When AlCuCoRu (P4mm, No. 99) (+2.25% shear strain between [001] and [110]) is calculated with DFT-HSE06 (remark: doubtful: the run may have ended in a false, metastable or unconverged electronic or spin state), the density of states within about 0.2 eV of the Fermi level is 0.354 states/eV per atom, the spin polarisation near the Fermi level is -44.48 % and the largest spin moment on one atom is 1.767 μB. When Ru2NbTi3 (P4/mmm, No. 123) (on the lattice of Ti3NbCo2) is calculated with DFT-HSE06, the density of states within about 0.2 eV of the Fermi level is 0.489 states/eV per atom, the shear modulus (Hill average) is 113.4 GPa, the Young's modulus (Hill average) is 295.9 GPa, the elastic constant C11 is 488.2 GPa, the elastic constant C12 is 162.3 GPa and the elastic constant C13 is 161.6 GPa. We ran DFT-HSE06 on Ag2ZnPd4 (Immm, No. 71) (on the lattice of Pd4Ag2Hg) and found that its density of states within about 0.2 eV of the Fermi level is 0.259 states/eV per atom. We ran vdW-DF3-opt1 on Al4NiRu2 (R-3m, No. 166) and found that its density of states within about 0.2 eV of the Fermi level is 0.459 states/eV per atom.